1. tetragonal Hf₂Ge (No. 140), Au_Ge center, substitution level 1/8: HSE06 density of states within about 0.4 eV of the Fermi level 0.452 states/eV per atom
2. tetragonal FeSi₂: vdW-DF-cx density of states within about 0.4 eV of the Fermi level 0.413 states/eV per atom
3. MgV4GaC2 (P-6m2): HSE12s density of states within about 0.4 eV of the Fermi level 0.470 states/eV per atom
4. tetragonal ZrHfCN (No. 119): r2SCAN density of states within about 0.4 eV of the Fermi level 0.229 states/eV per atom
5. tetragonal La₄Sb₃Bi (No. 139): r2SCAN (remark: doubtful: the average over energy may be far from the value at the Fermi level itself, and can even change the other way) density of states within about 0.4 eV of the Fermi level 0.123 states/eV per atom
6. tetragonal AlInScY (No. 99), neutral Sc_Y center, 32-atom supercell: r2SCAN density of states within about 0.4 eV of the Fermi level 0.577 states/eV per atom
7. tetragonal Ga₈AgMg₂ (No. 123), neutral V_Ga center (site 2 of 3), 33-atom supercell: MS-PBEl density of states within about 0.4 eV of the Fermi level 0.361 states/eV per atom
8. Nb3Se4 (P63/m), Rh substituting for Nb, 16.7% Rh: HSE06 density of states within about 0.4 eV of the Fermi level 0.252 states/eV per atom